Computed values

Within HSE06, Cd3CaO4 (space group Cmmm) is found to have a longest Cd–neighbour distance in the first coordination sphere of 2.376 Å.